According to TASK on r2SCAN geometries, W-substituted rutile GeO₂ (P42/mnm) ([W] = 1.5×10²¹ cm⁻³, 4.17% of Ge sites) (periodic array of neutral dopants, at the undoped r2SCAN lattice, site symmetry mmm, no spin-orbit coupling) (remark: not checked against measurements; another form is close in energy, and other methods may prefer it) has a mean energy of the second-lowest minority-spin W d level in the conduction band relative to the VBM of 5.56 eV, a lower band edge of the second-lowest W d minority-spin level in the CB above the VB edge of 5.41 eV, an E_max of the second-lowest minority-spin W d level in the CB, referenced to the valence band maximum of 5.74 eV, a filling fraction of the second-lowest W d level in the conduction band for the minority spin of 0.0 % and a tungsten fraction of the second-lowest minority-spin W d-derived level in the conduction band of 70 %.